{"compound": "BeGa2Te4", "space_group": "I-4, #82", "method": "r2SCAN+rVV10", "calculated minimum direct band gap [eV]": 1.47}
{"compound": "Na2BiSbSe4", "space_group": "P2/m, #10", "method": "r2SCAN+rVV10", "net magnetization [μ_B/atom]": 0.00}
{"compound": "PbCd2S3", "space_group": "Pmn2_1, #31", "method": "r2SCAN+rVV10", "density [g/cm³]": 5.59, "energy relative to competing phases [meV atom⁻¹]": 43, "atomization energy per atom [eV atom⁻¹]": 3.20}
{"compound": "Ba2NiHfO6", "space_group": "P-3m1, #164", "method": "r2SCAN+U", "G-modulus [GPa]": 39, "E [GPa]": 100}
{"compound": "Ti2PdSn", "space_group": "Fm-3m", "method": "DFT-PBEsol", "net magnetization [μ_B/atom]": 0.00}
{"compound": "HfMoSi2", "space_group": "Pbam, #55", "method": "DFT-r2SCAN", "net magnetization [μ_B/atom]": 0.00}
{"compound": "KBeN", "space_group": "Cmce, #64", "method": "DFT-r2SCAN", "density [g/cm³]": 2.54, "energy relative to competing phases [meV atom⁻¹]": 86, "atomization energy per atom [eV atom⁻¹]": 3.77}
{"compound": "Ti2N", "space_group": "Fd-3m, #227", "system": "(100) facet", "method": "DFT-r2SCAN", "work function [eV]": 3.62}
{"compound": "VBO4", "space_group": "I-4, #82", "system": "(112) facet", "method": "r2SCAN+U+rVV10", "surface energy per unit area [J m-2]": 0.44}
{"compound": "ScHf2TaC4", "space_group": "R-3m", "method": "DFT-r2SCAN", "density [g/cm³]": 10.76, "energy relative to competing phases [meV atom⁻¹]": 73, "atomization energy per atom [eV atom⁻¹]": 7.78, "D(EF) [per eV per atom]": 0.15}
{"compound": "LiScTe2", "space_group": "R-3m, #166", "method": "r2SCAN+rVV10", "bulk modulus K [GPa]": 39}
{"compound": "SrCaCoAlO5", "space_group": "P212121", "method": "DFT-HSE06", "calculated minimum direct band gap [eV]": 2.65}
{"compound": "MgSi2O5", "space_group": "Cmme, #67", "method": "DFT-r2SCAN", "V/N [Å3/atom]": 14.6}
{"compound": "ordered Cd0.9375Zn0.0625SeS", "space_group": "R3, #146", "method": "DFT-r2SCAN", "enthalpy of formation [eV atom⁻¹]": -0.46}
{"compound": "In4PbBi3", "space_group": "I4/mcm", "method": "r2SCAN+rVV10", "enthalpy of formation [eV atom⁻¹]": 0.02}
{"compound": "Sc3CuZn2N", "space_group": "P4/nmm, #129", "method": "DFT-r2SCAN", "bulk modulus K [GPa]": 107}
{"compound": "KHf3N4", "space_group": "R-3m, #166", "method": "r2SCAN+rVV10", "bulk modulus K [GPa]": 170}
{"compound": "PbTi15O32", "space_group": "P-4m2, #115", "method": "DFT-r2SCAN", "enthalpy of formation [eV atom⁻¹]": -3.16}
{"compound": "BiScO3", "space_group": "R-3", "method": "r2SCAN+rVV10", "EST (hole) [eV]": 0.14, "self-trapped hole (STH) level above Ev [eV]": 1.15}
{"compound": "Li2Mg2Hg3Al2S9", "space_group": "P1, #1", "method": "DFT-HSE06", "calculated minimum direct band gap [eV]": 2.90}
{"compound": "Y3As5O12", "space_group": "R3, #146", "method": "DFT-HSE06", "calculated minimum direct band gap [eV]": 4.90, "calculated fundamental gap including spin–orbit effects [eV]": 4.85, "density [g/cm³]": 4.69, "energy relative to competing phases [meV atom⁻¹]": 39}
{"compound": "Na2P", "space_group": "P-6m2, #187", "method": "DFT-r2SCAN", "enthalpy of formation [eV atom⁻¹]": -0.43}
{"compound": "Mg2NiRhSb2", "space_group": "P-4m2, #115", "method": "DFT-r2SCAN", "G-modulus [GPa]": 44, "E [GPa]": 115}
{"compound": "ScNi4Si", "space_group": "P-6m2, #187", "method": "DFT-r2SCAN", "net magnetization [μ_B/atom]": 0.00}